Simulation summary

HSE06 gives MnGa2F6 in C2/c a calculated minimum vertical gap between the valence and conduction bands of 5.31 eV and a calculated electronic band gap Eg with SOC included of 5.31 eV.